Q: What does LDA give for Sn replacing Bi in LiBaBi (No. 194) (1 out of 8) (remark: doubtful: it includes the strain energy of another functional's geometry)?
A: The substitutional energy is 1.34 eV.

Task: estimate the r2SCAN result for a (101̄0) surface slab of Nb₄V₂C₃ (thickness ≈ 9 Å, indexed as {11-20} in the underlying hexagonal cell).
Answer: calculated bandgap energy 0.00 eV

Task: estimate the SevenNet-0 (machine-learned potential) result for Hf₄Zr₃C₂N₅ (No. 107).
Answer: bulk modulus K 252 GPa

Q: What does PBEsol give for the (11-20) surface of Nb2C (P-3m1) (7.8 Å film)?
A: The DOS within ~0.2 eV of EF is 0.619 states/eV per atom.

Task: estimate the HSE06 result for Ca₃Zn₂Ga₉ (No. 12).
Answer: DOS within ~0.4 eV of EF 0.285 states/eV per atom

Task: estimate the r2SCAN result for the RhCo₂ (100) surface (No. 129) (10.3 Å thick) (remark: doubtful: it includes the strain energy of another functional's geometry).
Answer: specific surface energy 2.39 J/m2

Q: What does r2SCAN+D4 give for a 2D sheet of SrI₂ (No. 166) (number of layers: 3)?
A: The cleavage energy is 0.12 J/m2.

Q: What does MACE-MPA-0 (machine-learned potential) give for Ti₂GaSnGe₂ (No. 1)?
A: The bulk modulus K is 114 GPa.

Task: estimate the r2SCAN result for V₃MnGa₂C₂ (No. 156).
Answer: DOS within ~0.4 eV of EF 0.452 states/eV per atom, degree of spin polarisation around EF -18.71 % and largest on-site spin moment 2.705 μB

Q: What does PBEsol give for Rb2AlGaSe3S (P1)?
A: The electron effective mass is 0.28 m₀.

Q: What does r2SCAN give for a neutral Hf vacancy (7-fold site) in Hf₂Te₃ (No. 148) (30-atom supercell)?
A: The DOS within ~0.4 eV of EF is 0.381 states/eV per atom.

Task: estimate the PBEsol result for Te substituting for Ca in Ca2CuO3 (Immm) (1 in 10).
Answer: DOS within ~0.4 eV of EF 0.218 states/eV per atom